Computed values

PBEsol gives Sr4As2O (I4mm) a volume of 26.7 A^3/atom.
r²SCAN predicts that tetragonal CaPdCuP2 (calcium palladium copper phosphide) (I-4m2) has a volumetric mass density of 5.628 g/cc, a mean nearest-neighbour distance of 2.471 Å, a unit-cell edge length a of 4.048 Å, a unit cell dimension c of 9.793 Å and a mean bond length between the Cu site and its 4 nearest neighbours of 2.428 Å.
rev-vdW-DF2 predicts that orthorhombic BaCa3Ir2Ag2N2 (Fmmm) has a near-Fermi-level density of states (DOS, window half-width ≈ 0.4 eV) of 0.385 states/eV per atom.
HSE06 predicts that theta-Ni2Si (P63/mmc) (remark: without LO-TO splitting) has a top zone-centre optical mode of 402 1/cm.